First-principles data

- cubic SrSi2, barium substitutional on strontium (Ba_Sr), site fraction 1/16: r2SCAN length of lattice vector a 6.554 Å, average distance from the dopant site to its 8 nearest neighbors 3.329 Å, volume change per atom 0.581 %
- WSTe (P-6m2), Bi substituting for Te, 1 in 8: WC (remark: doubtful: it includes the strain energy of another functional's geometry) ΔE_sub 1.05 eV
- D019 YAl3 (P6_3/mmc, No. 194), neutral yttrium monovacancy (V_Y), 24-atom cell, Y-rich growth conditions: PBEsol formation enthalpy 3.24 eV
- rutile-type SiO2, neutral silicon monovacancy (V_Si), 24-atom cell, O-rich growth conditions: PBEsol formation enthalpy 5.69 eV
- Ta3Pb3SeS5 (P31m, No. 157): LDA V/N 21.2 A^3/atom
- AlAsO4 (I-4): PBEsol length of lattice vector a 5.122 Å, unit-cell parameter c 7.566 Å
- TiNbRu4Al2 (R-3m), (10-10) surface, 3.7 Å film: r2SCAN (remark: doubtful: it includes the strain energy of another functional's geometry) specific surface energy 2.93 J/m2
- layered hexagonal AlN (P6_3/mmc, No. 194), neutral native aluminum interstitial (Al_i), 48-atom cell, N-rich growth conditions: PBEsol formation enthalpy 13.69 eV
- wurtzite InN (P63mc), (11-20) surface, 7.2 Å film: r2SCAN electron affinity 4.75 eV [measured: InN (P63mc): electron affinity = 5.7 eV]
- 2H-PbI2 (P-3m1), sheet, 4 layers: LDA cleavage energy E_cl 0.17 J/m2
- orthorhombic MoGe2(001) slab, film 12.8 angstroms in thickness: PBE average DOS within approximately ±0.2 eV of the Fermi level 0.369 states/eV per atom
- Cd2SSe (P-4m2, No. 115): PBEsol computed widest DOS gap near the Fermi level E_F 0.690 eV, computed ε(lowest unoccupied) − ε(highest occupied) 0.690 eV
- ZnCd3Ge2Si2O12 (P1, No. 1): PBEsol formation energy from the elements -1.72 eV atom⁻¹
- Pt3PdGe2Si2 (Pm, No. 6), neutral antisite germanium on the palladium sublattice (Ge_Pd), vs. pure elements, 32 atoms/cell: SevenNet-l3i5 (machine-learned potential) formation enthalpy 1.66 eV
- Mg4ZnO5 (R-3m), neutral Mg vacancy (site 1 of 2), 40-atom cell, from the pure elements: SevenNet-l3i5+D3(BJ) (machine-learned potential) formation enthalpy 7.96 eV
- Sb4SSe3Te2 (Cm, No. 8): r2SCAN+D3(BJ) formation energy from the elements -0.24 eV atom⁻¹
- In2AlGaZn2O8 (R3m, No. 160): LDA+U m_h* (harmonic average over directions) 3.464 m₀
- Na2CdSnTe4(100) slab (I-42m, No. 121), film 4.1 angstroms in thickness: LDA ionization potential (IP) 5.51 eV
- NiPt (C2/m, No. 12): r2SCAN computed band gap E_g 0.00 eV [measured: Pt0.5Ni0.5 (alloy, disordered fcc, Fm-3m): band gap = 0 eV (a metal, no gap)]
- 3R-MoSe2, atomically thin sheet, 4 monolayers: HSE06@PBE (remark: doubtful) ionization potential (IP) 5.11 eV
- byströmite (MgSb2O6), neutral antisite antimony on the magnesium sublattice (Sb_Mg), vs. pure elements, 36 atoms/cell: PET-OMat-S (machine-learned potential) formation enthalpy 5.58 eV
- AlB5N6 (Cm, No. 8), atomically thin sheet, 1-layer slab: r2SCAN+rVV10 (remark: doubtful) electron affinity 1.97 eV
- YNbO4(010) slab (P2/c, No. 13), film 10.8 angstroms in thickness: PBE electron affinity 3.64 eV
- MnZn3 (P4/mmm, No. 123), neutral manganese monovacancy (V_Mn), 32-atom cell, Zn-rich growth conditions: PBE formation enthalpy 0.47 eV
- TaNbO5 (P21/m), (010) surface, 5.8 Å film: HSE06@PBE computed band gap E_g 4.30 eV
- CdHgZn2S4(11-20) slab (P3m1, No. 156), film 3.9 angstroms in thickness: PBEsol ionization potential (IP) 6.14 eV
- Cd3HgTe4(010) slab (Cm, No. 8), film 6.9 angstroms in thickness: PET-OMat-S (machine-learned potential) specific surface energy 0.15 J/m2
- SnO2 (I-42d), (110) surface, 8.3 Å film: PBE specific surface energy 0.22 J/m2
- CaMgTe4 (P21/c): SevenNet-0 (machine-learned potential) K_0 34 GPa
- GaAlAsSb (Pmm2, No. 25), silicon substitutional on arsenic (Si_As), site fraction 1/8: r2SCAN computed widest DOS gap near the Fermi level E_F 0.519 eV, computed ε(lowest unoccupied) − ε(highest occupied) 0.000 eV
- Al3In2As3Sb2 (Cm): PET-MAD-S 1.6 (machine-learned potential) Hill shear modulus 28.45 GPa, VRH Young's modulus 72.91 GPa, ω_max(Γ) of the simulation cell 344.8 1/cm, energy of mixing ΔE_mix (reference states: In5As3Sb2 and Al5As3Sb2, both in space group Cm) 14.95 meV per atom, Poisson's ratio from the Hill-averaged bulk and shear moduli 0.282, Vickers hardness (empirical model) 4.295 GPa
- SnGe3SSe3 (Pm), neutral Sn vacancy, 32-atom cell, from the pure elements: r2SCAN+rVV10 formation enthalpy 1.90 eV